Crystal & Space group & Case & Theory & Mean atomic volume [Å^3/atom] \\
\hline
hexagonal GeSb4Te7 & P-3m1 & -1% uniaxial strain along [0001] & LDA & 29.8 \\
InSe & I4/mcm & - & PBEsol & 26.5 \\